Simulation summary

Calculations on hexagonal LuAuSi (space group P63/mmc) with GGA-PBEsol yield a c44 of 52.56 GPa, a direction-averaged Drude plasma frequency of 3.963 eV, an intraband plasma energy for polarisation parallel to the basal plane of 3.634 eV, an ωp ∥ c of 4.551 eV, a ⟨ρλ⟩ (orientational average) of 18.69 10⁻¹⁶ Ω m² and an in-plane ρλ product of 27.62 10⁻¹⁶ Ω m².
With PET-OMAD-S (machine-learned potential), we obtain for RhPdZn2 (space group P4/mmm) a c44 of 98.95 GPa, an isotropic Poisson ratio (VRH) of 0.321, a longitudinal sound speed in the polycrystalline material of 4.939 km/s, a speed of sound (shear waves, polycrystal) of 2.535 km/s and a Debye temperature (elastic) of 356.4 K.